DFT results

Formula	Space group	Method	Result	experiment
Cs2BeTiO4	F-43m	DFT (r2SCAN)	density 4.92 g/cc; energy above the convex hull of competing phases 44 meV/atom; cohesive energy 5.32 eV/atom	-
Th3P4-type Ti3N4	I-43d	DFT (r2SCAN)	density 5.18 g/cc; cohesive energy 6.22 eV/atom	-
GdCu2Si2	I4/mmm	DFT (r2SCAN)	density 7.17 g/cc; energy above the convex hull of competing phases -106 meV/atom; cohesive energy 4.84 eV/atom; density of states at the Fermi energy 0.23 per eV per atom	-
HfTiN2	P63/mmc	DFT (r2SCAN)	density 9.88 g/cc; energy above the convex hull of competing phases 51 meV/atom; cohesive energy 7.03 eV/atom; density of states at the Fermi energy 0.03 per eV per atom	-
fcc yttrium dihydride	-	r²SCAN+rVV10	density 4.32 g/cc; energy above the convex hull of competing phases -26 meV/atom; cohesive energy 3.83 eV/atom; density of states at the Fermi energy 0.21 per eV per atom	density 4.41 g/cm³
KAgCa2Cl6	Pmmn	r²SCAN+rVV10	density 2.91 g/cc; energy above the convex hull of competing phases 30 meV/atom; cohesive energy 3.91 eV/atom	-
Re3Se4Br	P21/c	r²SCAN+rVV10	density 7.97 g/cc; energy above the convex hull of competing phases -33 meV/atom; cohesive energy 5.04 eV/atom	-
K3RhF6	P21/c	DFT (r2SCAN)	density 3.33 g/cc; energy above the convex hull of competing phases 13 meV/atom; cohesive energy 3.95 eV/atom	-
TiTcP	P-62m	DFT (PBE)	density 7.02 g/cc; energy above the convex hull of competing phases -186 meV/atom; cohesive energy 6.23 eV/atom; density of states at the Fermi energy 0.66 per eV per atom	-
RbSrCl3	Pnma	r²SCAN+rVV10	density 2.84 g/cc; energy above the convex hull of competing phases 33 meV/atom; cohesive energy 4.00 eV/atom	-
zinc oxide	-	r²SCAN+rVV10	density 5.77 g/cc; energy above the convex hull of competing phases -954 meV/atom; cohesive energy 3.93 eV/atom	density 5.67 g/cm³ (zincite), cohesive energy 3.78 eV per atom (heats of formation)
Sm2MgCF4	R-3m	DFT (r2SCAN)	density 6.23 g/cc	-
LiRe2Al3	P4/mmm	r²SCAN+rVV10	density 8.92 g/cc; cohesive energy 4.88 eV/atom; density of states at the Fermi energy 0.652 per eV per atom	-
Pt2AgSn2	P-3m1	DFT (r2SCAN)	density 12.26 g/cc; cohesive energy 4.55 eV/atom; density of states at the Fermi energy 0.254 per eV per atom	-
δ′-niobium nitride	-	DFT (PBE)	density 8.27 g/cc; energy above the convex hull of competing phases 21 meV/atom; cohesive energy 7.25 eV/atom; density of states at the Fermi energy 0.20 per eV per atom	NbN (phase not stated): density 8.4 g/cm³ (298 K), cohesive energy 347 kcal/mol
Nb3V2Si3	P63/mcm	DFT (r2SCAN)	density 6.56 g/cc; energy above the convex hull of competing phases 20 meV/atom; cohesive energy 6.01 eV/atom; density of states at the Fermi energy 0.69 per eV per atom	-